DFT results

| Compound | Symmetry | System | Functional | Remark | Result | experimental value |
|---|---|---|---|---|---|---|
| intermetallic Ag₃CuIn₃(101̄0) slab | P6₃/mmc, no. 194 | 14.4-Å-thick slab | HSEsol | doubtful: it includes the strain energy of another functional's geometry | surface energy σ 0.7 J m⁻² | - |
| α-PbO₂ | - | - | HSE | - | calculated band gap Eg 0.2 eV | PbO2 (β, P42/mnm): optical gap 1.7 eV |
| intermetallic BaNi₂Zn₃ | Cmcm, no. 63 | - | SevenNet-l3i5 (machine-learned potential) | - | Voigt–Reuss–Hill shear modulus 22.27 GPa; Young's modulus E in the Hill approximation 60.63 GPa; highest zone-center phonon frequency of the computed cell 255.3 cm-1; polycrystalline Poisson's ratio ν (Hill average) 0.361; longitudinal sound velocity vl (polycrystalline) 3.870 km s⁻¹; vt (polycrystal) 1.804 km s⁻¹ | - |
| intermetallic ScHfZr₂ | P4/mmm, no. 123 | neutral Sc vacancy defect, 32-atom host supercell, chemical potentials taken from the elemental phases | vdW-DF-cx | doubtful: it includes the strain energy of another functional's geometry | E_form 2.7 eV | - |
| Ag2HgSnS4 | Pmn21 | - | r2SCANh | - | calculated widest band gap in the vicinity of the Fermi level 1.012 eV; calculated ε(lowest unoccupied) − ε(highest occupied) 1.012 eV | band gap 1.32 eV (wurtzite-stannite) |
| Sc₈C₃Se₃O | R3̄m, no. 166 | B-on-C substitution, sublattice concentration 1/6 | r2SCAN+SOC | doubtful: it includes the strain energy of another functional's geometry | ΔE_sub 1.2 eV | - |
| Ti2CoNi2Si4 | P-3m1 | neutral Ni vacancy, 36-atom cell | r2SCAN-L | - | N(E) within ~0.4 eV of EF 0.495 states/eV per atom | - |
| ZrPt₂S₆ (zirconium platinum sulfide) | C2/m, no. 12 | 2D sheet, 1-layer-thick film | vdW-DF3-opt2 | - | calculated minimum direct band gap 1.263 eV | - |
| 4H(b)-TaSe₂ | - | Al-on-Ta substitution (site 1 of 2), sublattice concentration 1/12 | r2SCAN+D3(BJ)-ATM+SOC | - | N(E) within ~0.4 eV of EF 0.495 states/eV per atom | - |
| Ti₄GaC₂ (titanium gallium carbide) | Cmcm, no. 63 | neutral Ga vacancy defect, 42-atom host supercell, chemical potentials taken from the elemental phases | r²SCAN | - | E_form 2.7 eV | - |
| AuAg8In3 | P3m1 | Li substituting for Ag (site 7 of 8), 1 in 32 | GGA-PBEsol | doubtful | N(E) within ~0.4 eV of EF 0.246 states/eV per atom | - |
| intermetallic MoNi₈ | I4/mmm, no. 139 | neutral Mo on the Ni site (next to 2 Mo and 10 Ni), 27 atoms/cell | r²SCAN | - | N(E) within ~0.4 eV of EF 1.130 states/eV per atom | - |
| C15 ErPt₂ | - | Zr-on-Er substitution, sublattice concentration 1/8 | OFR2 | not the ground state; doubtful | N(E) within ~0.4 eV of EF 1.589 states/eV per atom; M_tot per cell 18.71 μB | - |
| MgCd2Se3 | Cc | - | HSE | - | ρ 4.795 g/cm^3; mean distance to the closest neighbouring atom 2.602 Å; length of lattice vector a 7.440 Å; lattice constant b 12.89 Å; cell length c 7.448 Å; angle β between the conventional lattice vectors a and c 109.5 deg | - |
| ordered Si₀.₅Ge₀.₃Sn₀.₂ | Imm2, no. 44 | - | r2SCANh | - | calculated widest band gap in the vicinity of the Fermi level 0.645 eV; calculated ε(lowest unoccupied) − ε(highest occupied) 0.645 eV | - |
| La8AgGa2 | C2/m | (100) surface, 18.1 Å film | HSE | - | calculated band gap Eg 0.0 eV | - |
| Ba₂Pt₃CuGe₄ (barium platinum copper germanide) | C222, no. 21 | Ni-on-Pt substitution (4-fold site), sublattice concentration 1/9 | r²SCAN | - | N(E) within ~0.4 eV of EF 0.488 states/eV per atom | - |
| Ti5NbAl2C4 | P3m1 | neutral Ti-on-Al antisite (next to 6 Al, 3 Nb and 3 Ti), 48-atom cell | r²SCAN | - | average outward breathing displacement of the defect's nearest neighbours 0.012 Å; maximum change in position of a host atom 0.039 Å | - |
| intermetallic Sc₄Ag₂ZnAl | R3̄m, no. 166 | - | DFT-LDA | - | N(E) within ~0.4 eV of EF 0.996 states/eV per atom | - |
| intermetallic Pt₂Ni₅Ga₂(001) slab | C2/m, no. 12 | 11.0-Å-thick slab | HSE | - | N(E) within ~0.2 eV of EF 0.688 states/eV per atom | - |
| Sr₂AgO₂Br(112̄0) slab | R3̄m, no. 166 | 8.0-Å-thick slab | optB86b-vdW | - | calculated band gap Eg 2.0 eV | - |
| Mo₂O₂ICl₇ | P1, no. 1 | - | r2SCAN+rVV10 | - | average volume per atom 24 Å³/atom | - |
| ordered Hg₀.₆Zn₀.₄Se | Cm, no. 8 | Bi-on-Hg substitution (site 2 of 3), sublattice concentration 1/9 | revTPSS | doubtful: it includes the strain energy of another functional's geometry | ΔE_sub 0.7 eV | - |
| Zr₄Rh₄SbAs₃ | P4̄3m, no. 215 | - | DFT-LDA | - | orientationally averaged effective hole mass (harmonic average) 0.378 mₑ | - |